DFT results

β-Si3N4(0001) surface with 6.0 NH2 and 6.0 NH groups per nm², F atom (bonded to Ta; accepting an H bond from N; one of 5 alike) of intact adsorbed TaF5, at a coverage of 0.67/nm² | HSE06 ΔSCF on r2SCAN+rVV10 geometries (remark: not checked against measurements) | F 1s XPS chemical shift with respect to the F atom of gas-phase TaF5 that is bound to Ta and lies 1.88 Å from its non-hydrogen neighbour -2.95 eV
bare, unpassivated (110) NiAl, F atom (bonded to Si; one of 2 alike) of intact adsorbed SiF4, at a coverage of 1.08/nm² | r2SCAN ΔSCF on r2SCAN+rVV10 geometries (remark: not checked against measurements; partly dissociated, with a bond stretched by over 18%) | F 1s binding energy shift relative to F bonded to Si in gas-phase SiF4 (work function of the adsorbate-free surface added) -4.01 eV | initial-state component of the F 1s binding energy shift with respect to F bound to Si in gaseous SiF4, vacuum-referenced by adding the adsorbate-free surface's work function -1.31 eV | screening term in ΔE_B(F 1s) relative to Si-bound F in SiF4(g), with the adsorbate-free work function φ added to the Fermi-referenced E_B -2.70 eV
bare (-111) surface of monoclinic HfO2, F atom (bonded to C, and to Hf of the surface) of intact adsorbed CF4, at a coverage of 0.76/nm² | PBEsol ΔSCF on r2SCAN+rVV10 geometries (remark: not checked against measurements) | ΔBE(F 1s) vs. F bonded to C in CF4(g) -0.63 eV
bare, unpassivated (100) TiN, F atom (bonded to Si, and to Ti of the surface; one of 4 alike) of intact adsorbed SiF4, at a coverage of 0.86/nm² | r2SCAN ΔSCF on r2SCAN+rVV10 geometries (remark: not checked against measurements) | F 1s binding energy shift relative to F bonded to Si in gas-phase SiF4 (work function of the adsorbate-free surface added) -4.69 eV | initial-state component of the F 1s binding energy shift with respect to F bound to Si in gaseous SiF4, vacuum-referenced by adding the adsorbate-free surface's work function -1.69 eV | screening term in ΔE_B(F 1s) relative to Si-bound F in SiF4(g), with the adsorbate-free work function φ added to the Fermi-referenced E_B -3.00 eV